| crystal | space group | system | theory | remark | result | observed |
|---|---|---|---|---|---|---|
| orthorhombic zirconium dioxide (ZrO2) | Pca21 | - | LDA | doubtful: it includes the strain energy of another functional's geometry | formation energy from the elements -3.8 eV per atom | ZrO2 (phase not stated): formation enthalpy = -258.2 kcal/mol (298 K) |
| monoclinic TiGeSiO6 | P2 | -3.6% uniaxial deformation along [001] | rigid-ion Morse (force field) | - | mean atomic volume 16 Å³/atom | - |